Simulation summary

Compound  Case  Functional  Remark  Isotropic hfcc for ¹⁹⁵Pt [MHz]
elemental silicon (Si)  pair made of Pt at a substitutional site and Se at a substitutional site (PtSi–SeSi), charge +1, spin 1/2, about C1 symmetry, nucleus: Pt with 3 Si at 2.32 to 2.34 Å and 1 Se at 2.52 Å, part of the defect and with the most spin  HSE06  transition-metal guests' couplings missed their lab check; sensitive to the k-mesh; much of the isotropic part may be the PAW potential's error; rough, as it's sensitive to the k-mesh; the orbital term is left out, and may be large  -301
rutile titanium(IV) oxide  substitutional Pt on the Ti site (PtTi), charge +1, spin 1/2, about C1 symmetry, nucleus: Pt with 6 O at 1.90 to 1.99 Å, part of the defect, 1.9 Å from the atom with the most spin  HSE06  transition-metal guests' couplings missed their lab check; much of the isotropic part may be the PAW potential's error; the orbital term is left out, and may be large  -532